At the r2SCAN+rVV10 level, SnY4Te2Se [P2/m] shows an electrons per atom (filled shells, Te 5s) of 1.6, a band centre from the Fermi level (filled shells, Te 5s) of -12.67 eV, an electrons per atom (filled shells, Te 5p) of 4.6, a band centre from the Fermi level (filled shells, Te 5p) of -4.31 eV, an electrons per atom (filled shells, Se 4p) of 4.6 and a band centre from the Fermi level (filled shells, Se 4p) of -5.03 eV. At the r²SCAN level, rubidium orthoborate [P21/c] shows an electrons per atom (filled shells, Rb 4p) of 5.9, a band centre from the valence band top (filled shells, Rb 4p) of -10.55 eV, an electrons per atom (filled shells, B 2p) of 1.1, a band centre from the valence band top (filled shells, B 2p) of -3.61 eV, an electrons per atom (filled shells, O 2p) of 5.2 and a band centre from the valence band top (filled shells, O 2p) of -2.05 eV. According to r²SCAN, BeFe2W [Fm-3m] has an electrons per atom (filled shells, W 5d) of 5.0, a band centre from the Fermi level (filled shells, W 5d) of -3.08 eV, an electrons per atom (filled shells, Fe 3d) of 6.8 and a band centre from the Fermi level (filled shells, Fe 3d) of -2.34 eV. According to r²SCAN, La4CeN5 [I4] has an electrons per atom (filled shells, La 5d) of 1.4, a band centre from the Fermi level (filled shells, La 5d) of -2.51 eV, an electrons per atom (filled shells, La 4f) of 0.2, a band centre from the Fermi level (filled shells, La 4f) of -2.22 eV, an electrons per atom (filled shells, Ce 5d) of 1.6 and a band centre from the Fermi level (filled shells, Ce 5d) of -2.71 eV. At the r²SCAN level, OsP3O9 [P-1] shows an electrons per atom (filled shells, Os 5d) of 6.1, a band centre from the valence band top (filled shells, Os 5d) of -2.25 eV, an electrons per atom (filled shells, P 3p) of 0.9, a band centre from the valence band top (filled shells, P 3p) of -8.35 eV, an electrons per atom (filled shells, O 2p) of 4.7 and a band centre from the valence band top (filled shells, O 2p) of -6.21 eV. According to r²SCAN, Ga5InRh6 [Cmmm] has an electrons per atom (filled shells, Ga 4s) of 1.0, a band centre from the Fermi level (filled shells, Ga 4s) of -8.21 eV, an electrons per atom (filled shells, Ga 4p) of 2.0 and a band centre from the Fermi level (filled shells, Ga 4p) of -4.84 eV. According to r2SCAN+rVV10, C12H12CuN2O2S [P-1] has an electrons per atom (filled shells, C 2p) of 2.7, a band centre from the valence band top (filled shells, C 2p) of -5.39 eV, an electrons per atom (filled shells, O 2p) of 4.5, a band centre from the valence band top (filled shells, O 2p) of -4.31 eV, an electrons per atom (filled shells, S 3p) of 4.3 and a band centre from the valence band top (filled shells, S 3p) of -1.85 eV. According to r²SCAN, In4Pd2Ir [I4/mmm] has an electrons per atom (filled shells, In 5p) of 2.0 and a band centre from the Fermi level (filled shells, In 5p) of -3.96 eV.